Computed values

dissociation of adsorbed C2H6 into 2 adsorbed CH3 on Mo(110) by rev-vdW-DF2 (remark: this method missed its lab check; only an estimate, as no saddle converged) -> activation barrier from the adsorbed reactant 1.18 eV, energy of the transition state relative to the gas-phase reactant 0.93 eV
the reaction CH2OH* → CHOH* + H* on Ru(0001) precovered with 3.9 O per nm², 1.02 nm² cell by rev-vdW-DF2 (remark: this method missed its lab check on clean surfaces' barriers) -> activation barrier from the adsorbed reactant 0.44 eV, reverse activation barrier from the separately adsorbed products 0.63 eV, energy of the transition state less that on the clean surface, both relative to the gas 0.34 eV